[HSE06@PBE] LaYTa2O8 (P2): calculated maximum gap around the Fermi energy = 5.856 eV, calculated energy gap between occupied and unoccupied states = 5.856 eV